DFT results

cubic FeNi (Fd-3m) | DFT-PBEsol | enthalpy of formation 0.04 eV/atom
monoclinic Ru₄B (Cm) | DFT-r2SCAN | enthalpy of formation -0.10 eV/atom